Simulation summary

formula & symmetry & theory & result \\
\hline
NaLi$_{2}$Sb$_{3}$S$_{6}$ & C2/m & r²SCAN & electron effective mass along b 0.19 m₀; electron mass 26° off the [101] direction 0.28 m₀; electron mass 15° off the [10$\bar{1}$] direction 2.8 m₀ \\
NaCuF$_{4}$ & P2$_{1}$/c & r²SCAN & electron mass 14° off the [101] direction 7.5 m₀; electron effective mass along b 13 m₀; electron mass 8° off the [10$\bar{1}$] direction 21 m₀ \\
YBiNi$_{2}$O$_{6}$ & R3 & r2SCAN+U & ab-plane effective electron mass 0.51 m₀; electron effective mass along the c axis 0.63 m₀ \\
Tl$_{2}$PaI$_{2}$Cl$_{4}$ & C2/m & r2SCAN+rVV10 & electron effective mass in a direction tilted 28 degrees from the perpendicular to the ab plane 11 m₀; electron effective mass along b 24 m₀ \\